Q: What does r2SCAN meta-GGA give for InGaZnO4 (space group R3m) with 4% Hf substitution on the Zn sublattice (4.9×10²⁰ cm⁻³) (Ga and Zn ordered into separate layers, periodic impurities in the neutral charge state, lattice vectors from r2SCAN before doping, SOC off) (remark: not checked against measurements)?
A: The mean energy of the Hf d level in the conduction band relative to the VBM is 5.20 eV, the bottom of the Hf d level in the conduction band, measured from the valence band maximum is 5.18 eV, the top of the Hf-derived d level resonant in the conduction band, referenced to Ev is 5.25 eV, the Hf d-level occupancy (level in the CB) is 0.0 % and the Hf character of the Hf d level in the conduction band is 42 %.